Calculated properties

formula, space group, case, method, HSE06 conduction band offset at the most stable surface relative to Si [eV], HSE06 hole barrier Φh from Si at the lowest-energy surface [eV], lowest barrier to carrier injection from silicon with the HSE06 hybrid functional [eV]
LiTiO(AsO4), P21/c, "(100) surface, against: Si", "band alignment (HSE06, as a correction to r2SCAN+rVV10)", 0.31, 3.37, 0.31